Simulation summary

compound	space group	system	theory	remark	result
a free-standing (001) film of 6 cation layers cut from monoclinic (P21/c) HfO2	-	2×1 cell, bare, doped with 2 Sm for Hf and 1 O vacancy per 53 Å² cell, dopants in the middle layers	r²SCAN on r²SCAN+rVV10 geometries	not checked against measurements; the doped film is only metastable	Sm dopant solution energy vs. bixbyite Sm₂O₃ taken in and monoclinic HfO₂ expelled 0.876 eV per Sm; absolute difference in vacuum-level step between the doped and undoped films 0.56 eV
amorphous In-Ga oxide (In:Ga = 1:1)	-	36 Ga atoms, defect-free, quenched sample 5	r2SCAN meta-GGA	not checked against measurements; a learned potential made the glass	Ga 1s XPS binding energy shift from the all-Ga average (initial-state approximation, mean of the 23 sites coordinated to 4 O) 0.00 eV; Ga 1s XPS binding energy shift from the all-Ga average (initial-state approximation, mean of the 11 sites coordinated to 5 O) 0.04 eV
amorphous SiO₂ slab bearing 4.1 OH per square nanometer of surface	-	band of the bend of OH bonded to Si (mixed with the motion of the slab's own bonds; Si-O stretch of OH bonded to Si; the 2nd highest in wavenumber of 3 such; one mode per cell) at the reacting site before the step O-H* + SiMe3(NEt2) → O-SiMe2(NEt2)* + CH4, lateral cell size 1.5 nm²	DFT (PBEsol)	such values missed their lab check in r2SCAN+rVV10; one small patch, and a learned potential made the glass; less sure, as it couples to atoms that were held	harmonic normal-mode frequency 853 1/cm
the reaction Ti(CH3)2Cp2* → Ti(CH3)Cp2* + CH3* on Si/Ti-terminated C54-TiSi2(131) (axes a < b < c)	-	-	harmonic transition-state theory on rev-vdW-DF2	this method missed its lab check on barriers; the barrier may be too low, as DFT didn't follow the whole path	log10 of the forward rate coefficient in s⁻¹ at 200 °C 9.3; log10 of the forward rate coefficient in s⁻¹ at 300 °C 10.1; log10 of the forward rate coefficient in s⁻¹ at 400 °C 10.6; reactive sticking coefficient at 300 °C (log10) 0.0
zinc-blende GaAs	F4̄3m	Ga–H complex (Ga_As–Hᵢ), charge 0, spin 1/2, about Cs symmetry, nucleus: As with 4 Ga at 2.44 to 2.46 Å, 4.11 Å from the atom with the most spin, mean of 2 alike	r²SCAN on HSE06 geometries	the isotropic part lacks core polarization; in a test radical the isotropic part was over 25% off the all-electron value	isotropic hyperfine coupling to arsenic-75 30.9 MHz; axial hyperfine interaction parameter b for ⁷⁵As (where A∥ = a + 2b) 14.9 MHz
an As dangling bond (backed by two Ga and one In) near the interface of Al2O3 on In0.5Ga0.5As(110)	-	1.0 Å into the In0.5Ga0.5As from interface 1, the upper (110) face of In0.5Ga0.5As against Al2O3, total charge 0, reaction: As• + NH3 → As-NH2 + H	r²SCAN+rVV10	one path at one site in one model; the released atom ends up bonded, not free; an end point may not be fully relaxed; more than one step, with one saddle converged; not checked against measurements	transition-state energy relative to the isolated neutral dangling bond and gas-phase NH₃ 1.63 eV
Ir vacancy hopping along the symmetric Σ3 (112)[11̄0] tilt boundary in CsCl-structure IrAl	-	-	r2SCAN meta-GGA	not checked against measurements	migration barrier in the easiest direction minus the bulk's, plus the segregation energy -0.59 eV
O interstitial near the amorphous HfO₂/amorphous InGaZnO₄ interface	-	0.8 Å into the amorphous InGaZnO4 from interface 2, bonded to 1 Hf + 1 In + 1 O at charge +1, bonded to 1 Ga + 2 Hf at charge -2	r2SCAN meta-GGA	one site in one model; includes a wider rearrangement of the stack; the defect moves or rebonds away from this site; not converged with the cell's size; its depth differs with its charge; the same calculation in HSE06 missed its lab check	effective correlation energy U_eff at charge state -1 -1.66 eV
gaseous AsH(NEt2)2	-	name: bis(diethylamino)arsine	ωB97M-V//ωB97X-D3(BJ)	-	N 2p contribution to the orbital from which the electron is removed in vertical ionisation 78 %; H 1s contribution to the orbital from which the electron is removed in vertical ionisation 11 %; C 2p contribution to the orbital from which the electron is removed in vertical ionisation 9 %; hole-orbital RMS radius (vertical ionisation) 2.1 Å
cubic C	Fd3̄m	Os on a lattice site (Os_C), charge +1, spin 1/2, about D2d symmetry, nucleus: C with 4 C at 1.53 to 1.54 Å, 5.05 Å from the atom with the most spin, mean of 4 alike	PBEsol on HSE06 geometries	not a gapped ground state in this method	¹³C Fermi contact term a 1.84 MHz; anisotropic ¹³C HFC A_aniso (A∥ = A_iso + 2A_aniso) 0.30 MHz; Voronoi atomic spin population ρ 0.004 electrons
cubic Y2O3	Ia-3	N on O's site, net spin 1 μB at charge +4 and 2 μB at charge +3, in a metastable form at charge +3	HSE06 hybrid DFT	it has rearranged away from the named sites; one charge is never the lowest (negative U)	total mass-weighted distortion ΔQ (+4/+3) 2.78 amu^½ Å; largest shift in atomic position between the relaxed +4 and +3 charge states 0.16 Å
In3AlAs4	P-43m	Bi on In's site, an ordered alloy	DD-RSH-CAM	-	highest stable charge state 2 e; lowest stable charge state 0.00 e